Calculated properties

* an O vacancy with added H near the interface of amorphous HfO2 on amorphous SiO2, 2.0 Å into the amorphous HfO2 from interface 1: HISS (remark: one site in one model; a metastable level in HSE06; the glass itself may hold the carrier; includes a wider rearrangement of the stack; the same calculation in HSE06 missed its lab check) transition level above valence band of amorphous HfO2 (-1/-2) 5.74 eV, transition level above valence band of amorphous HfO2 (-2/-3) 5.63 eV
* interstitial O near the a-HfO2/a-Al2O3 interface, 0.1 Å from interface 2 inside amorphous Al2O3, coordinated by 1 Al + 2 Hf + 1 O in the 0 charge state and by 1 Al + 2 Hf in the -2 state: HISS (remark: one site in one model; not converged with the cell's size; the same calculation in HSE06 missed its lab check) transition level above valence band of amorphous HfO2 (0/-2) 2.17 eV
* arsenic vacancy near the interface between HfO2 and In-terminated InAs(001), 1.9 Å from interface 1 toward the InAs bulk, top cation-terminated (001) InAs/HfO2 boundary, bonds to 4 In: HSE06 (remark: one site in one model; one charge is only metastable; includes a wider rearrangement of the stack; not converged with the cell's size; this method missed its lab check) transition level above valence band of amorphous HfO2 (0/-1) 3.02 eV, transition level below conduction band of amorphous HfO2 (0/-1) 2.54 eV, transition level above valence band of InAs (-1/-2) 1.24 eV, transition level below conduction band of InAs (-1/-2) -1.00 eV, transition level above valence band of amorphous HfO2 (-1/-2) 3.72 eV, transition level below conduction band of amorphous HfO2 (-1/-2) 1.83 eV
* N-on-O substitutional defect near the amorphous HfO2/amorphous InGaZn4O7 heterointerface, at a depth of 1.9 Å in amorphous InGaZn4O7 from interface 2, with 1 Ga, 1 In and 2 Zn nearest neighbors: HSE06 (remark: one site in one model; a metastable level; includes a wider rearrangement of the stack; not converged with the cell's size; this method missed its lab check) transition level above valence band of amorphous HfO2 (+1/0) 1.05 eV, transition level below conduction band of amorphous HfO2 (+1/0) 4.51 eV, transition level above valence band of amorphous InGaZn4O7 (0/-1) 1.43 eV, transition level below conduction band of amorphous InGaZn4O7 (0/-1) 1.04 eV, transition level above valence band of amorphous HfO2 (0/-1) 1.45 eV, transition level below conduction band of amorphous HfO2 (0/-1) 4.10 eV